Simulation summary

- YCoNi (Imma): r2SCAN average Y Bader charge 1.47 e, average Co Bader charge -0.64 e, average Ni Bader charge -0.82 e
- TmCoSi2 (Cmcm): r2SCAN average Tm Bader charge 1.64 e, average Co Bader charge -1.10 e, average Si Bader charge -0.27 e
- Sc4GaSe2S (P2/m): r2SCAN average Sc Bader charge 1.59 e, average Ga Bader charge -1.88 e, average Se Bader charge -1.46 e, average S Bader charge -1.58 e
- In2SnSe (I-42d, #122): r²SCAN+rVV10 average In Bader charge 0.56 e, average Sn Bader charge -0.25 e, average Se Bader charge -0.87 e
- Ag3Zn2Ga2 (C2/m, #12): r2SCAN average Ag Bader charge -0.17 e, average Zn Bader charge 0.18 e, average Ga Bader charge 0.08 e
- Mg3Ta2Al18 (Fd-3m): r2SCAN average Mg Bader charge 1.51 e, average Ta Bader charge -2.85 e, average Al Bader charge 0.07 e
- VNi4Pd2 (P1, #1): r2SCAN average V Bader charge 1.21 e, average Ni Bader charge -0.09 e, average Pd Bader charge -0.42 e
- RhS4 (P21/c, #14): r²SCAN+rVV10 average Rh Bader charge 0.57 e, average S Bader charge -0.14 e